Simulation summary

Q: What does r2SCAN give for Ge2IrLa2 [C2/m]?
A: The ΔEf is -0.95 eV atom⁻¹.

Q: What does r2SCAN give for AsAuMg [P6_3/mmc]?
A: The ΔEf is -0.27 eV atom⁻¹.

Q: What does r2SCAN give for FLaO3Se [P-1]?
A: The ΔEf is -2.54 eV atom⁻¹.

Task: estimate the r2SCAN result for Y2FeCo3Si4 [P-4m2].
Answer: ΔEf -0.70 eV atom⁻¹

Q: What does r2SCAN give for TlYV2O8 [I-4m2]?
A: The ΔEf is -2.52 eV atom⁻¹.

Q: What does r²SCAN+rVV10 give for C13H10O3S4 [P-1]?
A: The ΔEf is -0.06 eV atom⁻¹.

Task: estimate the r2SCAN result for MoO5Te [Cc].
Answer: ΔEf -1.59 eV atom⁻¹

Task: estimate the r2SCAN result for ScCu6Ga6 [Immm].
Answer: ΔEf -0.28 eV atom⁻¹

Task: estimate the r2SCAN result for LaPdSn3 [Pmn2_1].
Answer: ΔEf -0.66 eV atom⁻¹

Task: estimate the r2SCAN result for PdSnY [Pnma].
Answer: ΔEf -0.99 eV atom⁻¹

Q: What does r2SCAN give for Be2H8MnPu [P-31m]?
A: The ΔEf is -0.23 eV atom⁻¹.

Task: estimate the r2SCAN result for BaGa4La [Immm].
Answer: ΔEf -0.65 eV atom⁻¹